Calculated properties

r²SCAN+rVV10 run on SrRhGe in #129 finished: mean net atomic charge of Sr from Bader analysis = 1.23 e, mean net atomic charge of Rh from Bader analysis = -0.63 e, mean net atomic charge of Ge from Bader analysis = -0.59 e
DFT-r2SCAN run on ZrPd3 in #194 finished: mean net atomic charge of Zr from Bader analysis = 1.81 e, mean net atomic charge of Pd from Bader analysis = -0.60 e
r²SCAN+U run on RbPuO3 in #221 finished: mean net atomic charge of Rb from Bader analysis = 0.84 e, mean net atomic charge of Pu from Bader analysis = 2.63 e, mean net atomic charge of O from Bader analysis = -1.16 e
DFT-r2SCAN run on Ba3Ti2O7 in Fmm2 finished: mean net atomic charge of Ba from Bader analysis = 1.56 e, mean net atomic charge of Ti from Bader analysis = 2.29 e, mean net atomic charge of O from Bader analysis = -1.32 e
DFT-r2SCAN run on Sr2Ni4InAs3 in #115 finished: mean net atomic charge of Sr from Bader analysis = 1.36 e, mean net atomic charge of Ni from Bader analysis = -0.18 e, mean net atomic charge of In from Bader analysis = 0.23 e, mean net atomic charge of As from Bader analysis = -0.74 e
r²SCAN+rVV10 run on C2H8BrN in #15 finished: mean net atomic charge of C from Bader analysis = 0.25 e, mean net atomic charge of H from Bader analysis = 0.17 e, mean net atomic charge of N from Bader analysis = -1.12 e, mean net atomic charge of Br from Bader analysis = -0.74 e
DFT-r2SCAN run on BaSr2WN4 in #31 finished: mean net atomic charge of Ba from Bader analysis = 1.41 e, mean net atomic charge of Sr from Bader analysis = 1.49 e, mean net atomic charge of W from Bader analysis = 2.36 e, mean net atomic charge of N from Bader analysis = -1.69 e
DFT-r2SCAN run on Y2RhZn16 in R3m finished: mean net atomic charge of Y from Bader analysis = 1.65 e, mean net atomic charge of Rh from Bader analysis = -0.84 e, mean net atomic charge of Zn from Bader analysis = -0.15 e
r²SCAN+rVV10 run on Cs3BS3 in #14 finished: mean net atomic charge of Cs from Bader analysis = 0.80 e, mean net atomic charge of B from Bader analysis = 1.69 e, mean net atomic charge of S from Bader analysis = -1.36 e
DFT-r2SCAN run on Sc2In4O9 in #165 finished: mean net atomic charge of Sc from Bader analysis = 2.11 e, mean net atomic charge of In from Bader analysis = 1.95 e, mean net atomic charge of O from Bader analysis = -1.34 e
DFT-r2SCAN run on Y12Fe6Al in #204 finished: mean net atomic charge of Y from Bader analysis = 1.16 e, mean net atomic charge of Fe from Bader analysis = -1.78 e, mean net atomic charge of Al from Bader analysis = -2.49 e
DFT-r2SCAN run on La5Ga3 in #140 finished: mean net atomic charge of La from Bader analysis = 0.99 e, mean net atomic charge of Ga from Bader analysis = -1.64 e
DFT-r2SCAN run on Pd6Cu5Sb in #65 finished: mean net atomic charge of Pd from Bader analysis = -0.30 e, mean net atomic charge of Cu from Bader analysis = 0.23 e, mean net atomic charge of Sb from Bader analysis = 0.66 e
DFT-r2SCAN run on YZrSi2 in #26 finished: mean net atomic charge of Y from Bader analysis = 1.51 e, mean net atomic charge of Zr from Bader analysis = 1.26 e, mean net atomic charge of Si from Bader analysis = -1.38 e
DFT-r2SCAN run on Lu3As2Se in #164 finished: mean net atomic charge of Lu from Bader analysis = 1.75 e, mean net atomic charge of As from Bader analysis = -1.88 e, mean net atomic charge of Se from Bader analysis = -1.48 e
DFT-r2SCAN run on InMo6S8 in #148 finished: mean net atomic charge of In from Bader analysis = 1.23 e, mean net atomic charge of Mo from Bader analysis = 1.02 e, mean net atomic charge of S from Bader analysis = -0.91 e
DFT-r2SCAN run on In6Ga3Sn in #155 finished: mean net atomic charge of In from Bader analysis = 0.16 e, mean net atomic charge of Ga from Bader analysis = -0.23 e, mean net atomic charge of Sn from Bader analysis = -0.27 e
DFT-r2SCAN run on Gd2TeO6 in #19 finished: mean net atomic charge of Gd from Bader analysis = 2.23 e, mean net atomic charge of Te from Bader analysis = 3.43 e, mean net atomic charge of O from Bader analysis = -1.32 e
DFT-r2SCAN run on Sc5Hf2Zr4 in C2/m finished: mean net atomic charge of Sc from Bader analysis = 0.87 e, mean net atomic charge of Hf from Bader analysis = -1.35 e, mean net atomic charge of Zr from Bader analysis = -0.40 e
DFT-r2SCAN run on La8Ag2In in #12 finished: mean net atomic charge of La from Bader analysis = 0.58 e, mean net atomic charge of Ag from Bader analysis = -1.46 e, mean net atomic charge of In from Bader analysis = -1.73 e
DFT-r2SCAN run on Hf2BN in Cmcm finished: mean net atomic charge of Hf from Bader analysis = 1.67 e, mean net atomic charge of B from Bader analysis = -1.33 e, mean net atomic charge of N from Bader analysis = -2.02 e
DFT-r2SCAN run on AlTaO4 (aluminium tantalate) in #14 finished: mean net atomic charge of Al from Bader analysis = 2.60 e, mean net atomic charge of Ta from Bader analysis = 3.08 e, mean net atomic charge of O from Bader analysis = -1.42 e
r²SCAN+rVV10 run on Cs2Ga2P2S9 in #31 finished: mean net atomic charge of Cs from Bader analysis = 0.85 e, mean net atomic charge of Ga from Bader analysis = 1.30 e, mean net atomic charge of P from Bader analysis = 1.66 e, mean net atomic charge of S from Bader analysis = -0.84 e
DFT-r2SCAN run on Pt3P2 in #15 finished: mean net atomic charge of Pt from Bader analysis = -0.21 e, mean net atomic charge of P from Bader analysis = 0.31 e
r²SCAN+rVV10 run on C14H12ClN5 in #2 finished: mean net atomic charge of C from Bader analysis = 0.31 e, mean net atomic charge of H from Bader analysis = 0.20 e, mean net atomic charge of N from Bader analysis = -1.30 e, mean net atomic charge of Cl from Bader analysis = -0.26 e
DFT-r2SCAN run on Ga5Sn in Immm finished: mean net atomic charge of Ga from Bader analysis = -0.03 e, mean net atomic charge of Sn from Bader analysis = 0.14 e
DFT-r2SCAN run on creedite (Ca3Al2(SO4)(OH)2F8·2H2O) finished: mean net atomic charge of Ca from Bader analysis = 1.70 e, mean net atomic charge of Al from Bader analysis = 2.63 e, mean net atomic charge of H from Bader analysis = 0.64 e, mean net atomic charge of S from Bader analysis = 4.07 e, mean net atomic charge of O from Bader analysis = -1.41 e, mean net atomic charge of F from Bader analysis = -0.87 e
DFT-r2SCAN run on MnCu3 in Pmmn finished: mean net atomic charge of Mn from Bader analysis = 0.69 e, mean net atomic charge of Cu from Bader analysis = -0.23 e
DFT-r2SCAN run on K3Mo4O13F·3H2O in #2 finished: mean net atomic charge of K from Bader analysis = 0.90 e, mean net atomic charge of Mo from Bader analysis = 2.80 e, mean net atomic charge of O from Bader analysis = -1.05 e, mean net atomic charge of H from Bader analysis = 0.61 e, mean net atomic charge of F from Bader analysis = -0.69 e
DFT-r2SCAN run on SrAu2Ga in #62 finished: mean net atomic charge of Sr from Bader analysis = 1.43 e, mean net atomic charge of Au from Bader analysis = -0.88 e, mean net atomic charge of Ga from Bader analysis = 0.33 e
DFT-r2SCAN run on RbSrIrH6 in #216 finished: mean net atomic charge of Rb from Bader analysis = 0.77 e, mean net atomic charge of Sr from Bader analysis = 1.60 e, mean net atomic charge of Ir from Bader analysis = 0.04 e, mean net atomic charge of H from Bader analysis = -0.40 e
DFT-r2SCAN run on Ba3ScAl2O8 in #12 finished: mean net atomic charge of Ba from Bader analysis = 1.58 e, mean net atomic charge of Sc from Bader analysis = 2.12 e, mean net atomic charge of Al from Bader analysis = 2.54 e, mean net atomic charge of O from Bader analysis = -1.49 e